First-principles data

r2SCAN+rVV10 gives a Fe atom (in C4FeO4; bonded to 4 C, and to O of the surface) of the adsorbed product of the step Fe(CO)5 → Fe(CO)4* + CO on hydroxylated m-HfO2(-111) with terminal and bridging OH coverages of 2.3 and 2.3 nm⁻² (adsorption density 0.76 nm⁻²) (remark: the product may have lower forms) a min. Fe-C bond distance of 1.75 Å, a longest Fe-C bond distance of 1.81 Å, an adsorbate–substrate bond distance d(Fe–O) of 2.06 Å and a height above the topmost non-hydrogen atom of the adsorbate-free surface of 1.6 Å.